Calculated properties

| crystal | symmetry | case | theory | remark | result |
|---|---|---|---|---|---|
| ordered Cd0.5Hg0.5Se0.5Te0.5 | R3m | - | DFT (PBEsol) | - | lattice parameter along the a axis 4.472 angstrom; lattice constant c 21.84 angstrom; D_calc 6.843 g/cc; avg. NN distance rNN 2.687 angstrom; minimum atomic pair distance r_min 2.631 angstrom |
| TaWTe4 | P-6m2 | Cr substituting for W, 1 in 4 | rev-vdW-DF2 | doubtful | lattice parameter along the a axis 3.602 angstrom; lattice constant c 13.87 angstrom; mean dopant–neighbour distance over the 6 closest atoms 2.676 angstrom; ΔV/V (per-atom volumes) -0.826 % |
| Ba3ZrRu2O9 | P63/mmc | Sc substituting for Ba (site 1 of 2), 1 in 6 | DFT (PBE) | - | lattice parameter along the a axis 5.803 angstrom; lattice constant c 14.40 angstrom; ΔV/V (per-atom volumes) -1.442 % |
| Ti3Mo3C4Si2 | P3m1 | hafnium substituting for molybdenum (HfMo) (site 2 of 3), 16.7% Hf | DFT (PBEsol) | - | lattice parameter along the a axis 3.067 angstrom; lattice constant c 17.50 angstrom; mean dopant–neighbour distance over the 3 closest atoms 2.193 angstrom; ΔV/V (per-atom volumes) 1.806 % |
| CuBrI | P-4m2 | selenium substituting for bromine (SeBr), 1 in 8 | PBE+D3(BJ) | - | lattice parameter along the a axis 3.818 angstrom; mean dopant–neighbour distance over the 2 closest atoms 2.306 angstrom; ΔV/V (per-atom volumes) -1.886 % |
| CoNi3Al4 | R-3m | - | DFT (PBEsol) | - | lattice parameter along the a axis 4.033 angstrom; lattice constant c 19.80 angstrom |
| tantalum(III) nitride | P-3m1 | carbon substituting for nitrogen (CN), under -1.5% of biaxial strain in the (0001) plane, 1 in 18 | DFT (PBEsol) | - | lattice parameter along the a axis 2.849 angstrom; lattice constant c 5.897 angstrom; mean dopant–neighbour distance over the 6 closest atoms 2.208 angstrom; ΔV/V (per-atom volumes) -0.018 % |
| In2AlAs3 | Pm | - | r2SCAN meta-GGA | - | lattice parameter along the a axis 7.299 angstrom; cell length b 4.213 angstrom; lattice constant c 10.32 angstrom; D_calc 5.038 g/cc; avg. NN distance rNN 2.534 angstrom; conventional-cell β 90.05 ° |
| ordered Mg0.4Zn0.6Te | Cm | indium substituting for zinc (InZn) (site 3 of 3), 1 in 9 | DFT (PBEsol) | - | lattice parameter along the a axis 7.672 angstrom; cell length b 4.428 angstrom; lattice constant c 18.27 angstrom; mean dopant–neighbour distance over the 4 closest atoms 2.899 angstrom; ΔV/V (per-atom volumes) 2.560 % |
| ordered Zr0.5Ti0.5N | R-3m | - | DFT (PBE) | - | lattice parameter along the a axis 3.139 angstrom; lattice constant c 15.29 angstrom; D_calc 6.382 g/cc; avg. NN distance rNN 2.192 angstrom; minimum atomic pair distance r_min 2.169 angstrom |
| Al2NP | R3m | under -1.5% of biaxial strain in the (0001) plane (on the ordered crystal's own axes) | DFT (PBEsol) | - | lattice parameter along the a axis 3.394 angstrom; lattice constant c 17.59 angstrom |
| HfPdAl | F-43m | silver substituting for palladium (AgPd), 6.25% Ag | DFT (PBEsol) | - | lattice parameter along the a axis 6.143 angstrom; mean dopant–neighbour distance over the 8 closest atoms 2.693 angstrom; ΔV/V (per-atom volumes) 0.251 % |